DFT results

1. Zn₅Al₃ (Cmmm), (0 1 0) surface plane, Zn₂Al₂-terminated, with Zn₃Al beneath and, on the other side, Zn₃Al-terminated, with Zn₂Al₂ beneath: DFT (r2SCAN) averaged surface energy E_surf 1.06 J m⁻², mean surface stress (f_xx + f_yy)/2 (tension positive) 2.1 N/m
2. Y₂ScMgO (P4/mmm), (1 1 0) surface plane, ScMgO-terminated, with 2 Y beneath and, on the other side, terminated by 2 Y, with ScMgO beneath: DFT (r2SCAN) averaged surface energy E_surf 1.27 J m⁻², mean surface stress (f_xx + f_yy)/2 (tension positive) 1.7 N/m
3. hexagonal ZrRuAs, (11-21) surface plane, terminated by 2 As, with 2 Zr beneath and, on the other side, RuAs-terminated, with Zr beneath: DFT (r2SCAN) averaged surface energy E_surf 1.47 J m⁻², mean surface stress (f_xx + f_yy)/2 (tension positive) 1.5 N/m
4. Zr₄AlC₂ (Cmcm), (0 0 1) surface plane, Zr-terminated, with C beneath and, on the other side, ZrAl-terminated, with Zr beneath: DFT (r2SCAN) averaged surface energy E_surf 1.87 J m⁻², mean surface stress (f_xx + f_yy)/2 (tension positive) 2.8 N/m
5. TbPt₄In (F-43m), (1 1 1) surface plane, In-terminated, with Pt beneath and, on the other side, terminated by 3 Pt, with Tb beneath: DFT (r2SCAN) averaged surface energy E_surf 1.41 J m⁻², mean surface stress (f_xx + f_yy)/2 (tension positive) 1.5 N/m
6. Cu₂HgSiSe₂S₂ (Fmm2), (1 1 3) surface plane, terminated by half a plane of Se, with Cu beneath and, on the other side, terminated by half a plane of Se, with Si beneath: DFT (r2SCAN) averaged surface energy E_surf 0.44 J m⁻², mean surface stress (f_xx + f_yy)/2 (tension positive) 0.5 N/m
7. Ag₂HgSiO₄ (Fmm2), (1 1 1) surface plane, terminated by half a plane of Hg, with O beneath: DFT (r2SCAN) averaged surface energy E_surf 0.58 J m⁻², mean surface stress (f_xx + f_yy)/2 (tension positive) -1.7 N/m
8. Sc₄RuPt₃ (P4/mmm), (1 0 0) surface plane, terminated by 4 Sc, with RuPt₃ beneath and, on the other side, RuPt₃-terminated, with 4 Sc beneath: DFT (r2SCAN) averaged surface energy E_surf 2.18 J m⁻², mean surface stress (f_xx + f_yy)/2 (tension positive) 1.5 N/m
9. SmPd₂Ge₂ (I4/mmm), (0 0 1) surface plane, Sm-terminated, with Ge beneath and, on the other side, Ge-terminated, with 2 Pd beneath: DFT (r2SCAN) averaged surface energy E_surf 1.37 J m⁻², mean surface stress (f_xx + f_yy)/2 (tension positive) 0.4 N/m
10. Zr₃Pd₂PtIn₃ (P-62m), (11-21) surface plane, Pt-terminated, with In beneath and, on the other side, terminated by 2 Pd, with 2 Zr beneath: DFT (r2SCAN) averaged surface energy E_surf 1.46 J m⁻², mean surface stress (f_xx + f_yy)/2 (tension positive) 1.8 N/m
11. BaPdSi₃ (I4mm), (1 0 1) surface plane, terminated by half a plane of Ba, with Si and Pd beneath and, on the other side, terminated by half a plane of Ba, with Si and Si beneath: DFT (r2SCAN) averaged surface energy E_surf 0.91 J m⁻², mean surface stress (f_xx + f_yy)/2 (tension positive) 1.8 N/m
12. LaY₇O₁₂ (I2₁2₁2₁), (0 1 1) surface plane, O-terminated, with YO beneath and, on the other side, Y-terminated, with O beneath: DFT (r2SCAN) averaged surface energy E_surf 1.28 J m⁻², occupied surface-state energy relative to the VBM 0.21 eV, unoccupied surface-state position below the conduction band edge 0.65 eV, mean surface stress (f_xx + f_yy)/2 (tension positive) 0.3 N/m
13. CsEuBr3 (Pnma), (010) surface, ending in CsBr over Br and, on the other side, ending in Br over Eu: r2SCAN+rVV10 averaged surface energy E_surf 0.28 J m⁻², mean surface stress (f_xx + f_yy)/2 (tension positive) 0.2 N/m
14. Heusler LuPd₂In (Fm-3m), (1 1 1) surface plane, In-terminated, with Pd beneath and, on the other side, Pd-terminated, with Lu beneath: DFT (r2SCAN) averaged surface energy E_surf 1.46 J m⁻², mean surface stress (f_xx + f_yy)/2 (tension positive) 0.8 N/m
15. Mn₃O(PO₄)₃ (P2₁/m), (1 0 -1) surface plane, terminated by 2 O, with Mn, half a plane of O and P beneath and, on the other side, terminated by half a plane of O, with P beneath: DFT (r2SCAN) (remark: The work function lies outside the usual range, so it may be wrong) averaged surface energy E_surf 0.92 J m⁻², mean surface stress (f_xx + f_yy)/2 (tension positive) 1.4 N/m
16. Sc₅MgCo₄ (P4/mmm), (1 0 0) surface plane, terminated by Co (out of MgCo₄), with 5 Sc beneath and, on the other side, terminated by MgCo₃ (out of MgCo₄), with 5 Sc beneath: DFT (r2SCAN) averaged surface energy E_surf 1.85 J m⁻², mean surface stress (f_xx + f_yy)/2 (tension positive) 0.8 N/m